## C₈H₂₂N₂O₂₀ (P1̄)
r2SCAN+D3(BJ) results
remark: doubtful
conduction-band effective mass: 6.50 m_e

## Cs₂Rb₂KCuSb₂ (R3̄m), +2% (101̄0) biaxial strain, out-of-plane dimension fixed
GW (G0W0@r2SCAN) results
theoretical band gap: 1.43 eV